compound, system, functional, remark, result
gaseous AlCl3(NMe3), name: trichloro(trimethylamine)aluminium, binary-encounter-Bethe (BEB) theory on Hartree-Fock orbitals with an ωB97M-V threshold, not checked against measurements, maximum total electron-impact ionization cross section 21.2 Å²; electron energy at the ionization cross section maximum 74 eV
gaseous Hf(NEt2)2, name: bis(diethylamido)hafnium, binary-encounter-Bethe (BEB) theory on Hartree-Fock orbitals with an ωB97M-V threshold, not checked against measurements; Hartree-Fock's electronic state may differ from DFT's, maximum total electron-impact ionization cross section 31.3 Å²; electron energy at the ionization cross section maximum 71 eV
gaseous OsO2F, name: fluorodioxoosmium, binary-encounter-Bethe (BEB) theory on Hartree-Fock orbitals with an ωB97M-V threshold, not checked against measurements; its ionization threshold is unsure; Hartree-Fock's electronic state may differ from DFT's, maximum total electron-impact ionization cross section 7.31 Å²; electron energy at the ionization cross section maximum 104 eV
gaseous AlOF2, name: difluorooxoaluminium, binary-encounter-Bethe (BEB) theory on Hartree-Fock orbitals with an ωB97M-V threshold, not checked against measurements, maximum total electron-impact ionization cross section 5.11 Å²; electron energy at the ionization cross section maximum 110 eV
gaseous GeH2(NH3), name: amminedihydridogermanium, binary-encounter-Bethe (BEB) theory on Hartree-Fock orbitals with an ωB97M-V threshold, not checked against measurements, maximum total electron-impact ionization cross section 8.33 Å²; electron energy at the ionization cross section maximum 56 eV
gaseous CuCp(PMe3), name: (cyclopentadienyl)(trimethylphosphine)copper, binary-encounter-Bethe (BEB) theory on Hartree-Fock orbitals with an ωB97M-V threshold, not checked against measurements; Hartree-Fock's electronic state may differ from DFT's, maximum total electron-impact ionization cross section 24.9 Å²; electron energy at the ionization cross section maximum 82 eV
gaseous InH2(SMe), name: dihydrido(methanethiolato)indium, binary-encounter-Bethe (BEB) theory on Hartree-Fock orbitals with an ωB97M-V threshold, not checked against measurements, maximum total electron-impact ionization cross section 11.6 Å²; electron energy at the ionization cross section maximum 67 eV
gaseous NFCl2, name: dichlorofluoroamine, binary-encounter-Bethe (BEB) theory on Hartree-Fock orbitals with an ωB97M-V threshold, not checked against measurements, maximum total electron-impact ionization cross section 8.25 Å²; electron energy at the ionization cross section maximum 86 eV
gaseous TiF2(NMe2), name: (dimethylamido)difluorotitanium, binary-encounter-Bethe (BEB) theory on Hartree-Fock orbitals with an ωB97M-V threshold, not checked against measurements; Hartree-Fock's electronic state may differ from DFT's, maximum total electron-impact ionization cross section 12.1 Å²; electron energy at the ionization cross section maximum 92 eV
gaseous Mo(N2), name: (dinitrogen)molybdenum, binary-encounter-Bethe (BEB) theory on Hartree-Fock orbitals with an ωB97M-V threshold, not checked against measurements; Hartree-Fock's electronic state may differ from DFT's, maximum total electron-impact ionization cross section 8.95 Å²; electron energy at the ionization cross section maximum 68 eV
gaseous NiCl2(OMe2), name: dichloro(dimethyl ether)nickel, binary-encounter-Bethe (BEB) theory on Hartree-Fock orbitals with an ωB97M-V threshold, not checked against measurements; Hartree-Fock's electronic state may differ from DFT's, maximum total electron-impact ionization cross section 15.4 Å²; electron energy at the ionization cross section maximum 80 eV
gaseous AlH(NHtBu), name: (tert-butylamido)hydridoaluminium, binary-encounter-Bethe (BEB) theory on Hartree-Fock orbitals with an ωB97M-V threshold, not checked against measurements, maximum total electron-impact ionization cross section 16.4 Å²; electron energy at the ionization cross section maximum 70 eV
gaseous OEt, name: ethoxyl radical, binary-encounter-Bethe (BEB) theory on Hartree-Fock orbitals with an ωB97M-V threshold, a structure keeps a stray imaginary mode, maximum total electron-impact ionization cross section 6.53 Å²
gaseous GeHI3, name: triiodogermane, binary-encounter-Bethe (BEB) theory on Hartree-Fock orbitals with an ωB97M-V threshold, not checked against measurements, maximum total electron-impact ionization cross section 18.8 Å²; electron energy at the ionization cross section maximum 54 eV
gaseous SOBr, name: bromooxosulfur, binary-encounter-Bethe (BEB) theory on Hartree-Fock orbitals with an ωB97M-V threshold, not checked against measurements, maximum total electron-impact ionization cross section 7.87 Å²; electron energy at the ionization cross section maximum 74 eV
gaseous ZnCl(NSi2H6), name: chloro(disilylamido)zinc, binary-encounter-Bethe (BEB) theory on Hartree-Fock orbitals with an ωB97M-V threshold, not checked against measurements, maximum total electron-impact ionization cross section 15.1 Å²; electron energy at the ionization cross section maximum 72 eV
gaseous InCl2(NMe2), name: dichloro(dimethylamido)indium, binary-encounter-Bethe (BEB) theory on Hartree-Fock orbitals with an ωB97M-V threshold, not checked against measurements, maximum total electron-impact ionization cross section 17.2 Å²; electron energy at the ionization cross section maximum 76 eV
gaseous SbO2, name: antimony dioxide, binary-encounter-Bethe (BEB) theory on Hartree-Fock orbitals with an ωB97M-V threshold, not checked against measurements, maximum total electron-impact ionization cross section 6.03 Å²; electron energy at the ionization cross section maximum 82 eV
gaseous AlH3(SMe2), name: (dimethyl sulfide)trihydridoaluminium, binary-encounter-Bethe (BEB) theory on Hartree-Fock orbitals with an ωB97M-V threshold, not checked against measurements, maximum total electron-impact ionization cross section 13.7 Å²; electron energy at the ionization cross section maximum 64 eV
gaseous IrCp(C2Me2)(CO), name: (2-butyne)(carbonyl)(cyclopentadienyl)iridium, binary-encounter-Bethe (BEB) theory on Hartree-Fock orbitals with an ωB97M-V threshold, not checked against measurements; Hartree-Fock's electronic state may differ from DFT's, maximum total electron-impact ionization cross section 28.7 Å²; electron energy at the ionization cross section maximum 76 eV
gaseous La(iPrCp), name: (isopropylcyclopentadienyl)lanthanum, binary-encounter-Bethe (BEB) theory on Hartree-Fock orbitals with an ωB97M-V threshold, not checked against measurements; its ionization threshold is unsure; Hartree-Fock's electronic state may differ from DFT's; a ground state's spin is unsure; spin-contaminated, maximum total electron-impact ionization cross section 26.2 Å²; electron energy at the ionization cross section maximum 63 eV
gaseous ZnMe(nBu), name: butyl(methyl)zinc, binary-encounter-Bethe (BEB) theory on Hartree-Fock orbitals with an ωB97M-V threshold, not checked against measurements, maximum total electron-impact ionization cross section 16.7 Å²; electron energy at the ionization cross section maximum 76 eV
gaseous ZrCl4(py), name: tetrachloro(pyridine)zirconium, binary-encounter-Bethe (BEB) theory on Hartree-Fock orbitals with an ωB97M-V threshold, not checked against measurements; Hartree-Fock's electronic state may differ from DFT's, maximum total electron-impact ionization cross section 26.6 Å²; electron energy at the ionization cross section maximum 75 eV
gaseous [CuH]2, name: copper monohydride dimer, binary-encounter-Bethe (BEB) theory on Hartree-Fock orbitals with an ωB97M-V threshold, not checked against measurements; its ionization threshold is unsure; Hartree-Fock's electronic state may differ from DFT's, maximum total electron-impact ionization cross section 7.32 Å²; electron energy at the ionization cross section maximum 108 eV
gaseous InMe2I, name: iododimethylindium, binary-encounter-Bethe (BEB) theory on Hartree-Fock orbitals with an ωB97M-V threshold, not checked against measurements, maximum total electron-impact ionization cross section 15.3 Å²; electron energy at the ionization cross section maximum 65 eV
gaseous ZrMeF2, name: difluoro(methyl)zirconium, binary-encounter-Bethe (BEB) theory on Hartree-Fock orbitals with an ωB97M-V threshold, not checked against measurements; Hartree-Fock's electronic state may differ from DFT's, maximum total electron-impact ionization cross section 8.93 Å²; electron energy at the ionization cross section maximum 88 eV
gaseous Ta(NtBu)Br, name: bromo(tert-butylimido)tantalum, binary-encounter-Bethe (BEB) theory on Hartree-Fock orbitals with an ωB97M-V threshold, not checked against measurements; Hartree-Fock's electronic state may differ from DFT's; a ground state's spin is unsure; spin-contaminated, maximum total electron-impact ionization cross section 21.7 Å²; electron energy at the ionization cross section maximum 69 eV
gaseous AlMe(PH3), name: methyl(phosphine)aluminium, binary-encounter-Bethe (BEB) theory on Hartree-Fock orbitals with an ωB97M-V threshold, not checked against measurements, maximum total electron-impact ionization cross section 12.2 Å²; electron energy at the ionization cross section maximum 56 eV
gaseous AlH3(C2H4), name: (ethylene)trihydridoaluminium, binary-encounter-Bethe (BEB) theory on Hartree-Fock orbitals with an ωB97M-V threshold, not checked against measurements, maximum total electron-impact ionization cross section 9.69 Å²; electron energy at the ionization cross section maximum 62 eV
gaseous Si(CH2Ph)Cl3, name: (benzyl)trichlorosilane, binary-encounter-Bethe (BEB) theory on Hartree-Fock orbitals with an ωB97M-V threshold, not checked against measurements, maximum total electron-impact ionization cross section 25.8 Å²; electron energy at the ionization cross section maximum 74 eV
gaseous WCp, name: (cyclopentadienyl)tungsten, binary-encounter-Bethe (BEB) theory on Hartree-Fock orbitals with an ωB97M-V threshold, not checked against measurements; Hartree-Fock's electronic state may differ from DFT's; a ground state's spin is unsure; a structure keeps a stray imaginary mode, maximum total electron-impact ionization cross section 17.7 Å²; electron energy at the ionization cross section maximum 64 eV
gaseous tBu-dad, "name: 1,4-di-tert-butyl-1,4-diazabutadiene", binary-encounter-Bethe (BEB) theory on Hartree-Fock orbitals with an ωB97M-V threshold, -, maximum total electron-impact ionization cross section 28.2 Å²